WMo2Al (P42/mmc) by PET-OMAD-S (machine-learned potential) -> lowest optical-branch frequency at the BZ center (negative for an imaginary mode) 127.2 cm-1